Q: What does rigid-ion Morse (force field) give for ordered ZnSn0.5Ge0.5O3 (#146) (remark: without LO-TO splitting)?
A: The top zone-centre optical mode is 842 1/cm.